Computed values

Compound	Space group	System	Functional	Remark	Result
tetragonal ruthenium oxide (RuO<sub>2</sub>)	P4<sub>2</sub>/mnm, no. 136	carbon trapped by the oxygen vacancy, 3-fold Ru-coordinated C, relative to the defect-free host, chemical potentials of diamond and pure O	r2SCAN+rVV10 on rescaled r2SCAN geometries	not checked against measurements; run without spin, though r2SCAN would give the crystal moments	solution energy without ZPE correction 4.05 eV
baddeleyite (zirconium oxide)	-	strontium substituting for zirconium neighboring a fluorine interstitial defect, defect charge of -3	DFT-r2SCAN	such values missed their lab check	initial-state O 1s core-level shift ΔE<sub>B</sub> with respect to the perfect crystal for the atom at 2.1 Å from the defect centre -1.22 eV; initial-state O 1s core-level shift ΔE<sub>B</sub> with respect to the perfect crystal for the atom at 2.2 Å from the defect centre -1.11 eV; initial-state O 1s ΔBE referenced to the defect-free host (1 atom, distance to defect center 2.7 Å, algebraic minimum over 2 nonequivalent sites at that distance) -0.89 eV; O 1s BE shift vs. defect-free bulk in the initial-state approximation (single atom 2.7 Å from the defect centre, higher-valued of 2 environments at this distance) -0.80 eV; initial-state O 1s core-level shift ΔE<sub>B</sub> with respect to the perfect crystal for the atom at 2.9 Å from the defect centre -0.56 eV; initial-state O 1s core-level shift ΔE<sub>B</sub> with respect to the perfect crystal for the atom at 3.0 Å from the defect centre -0.54 eV